First-principles data

Li₂ZnSiGeO₆ (P2, monoclinic) was studied in PBE+D3, where its enthalpy of mixing ΔH_mix from the P2 end members Li₂ZnGe₂O₆ and Li₂ZnSi₂O₆ equals 6.575 meV per atom.